DFT results

According to r2SCAN, Pb2ZrSnSe6 in Cm (+0.75% shear strain between [100] and [010]) has an electron effective mass of 0.61 m_e.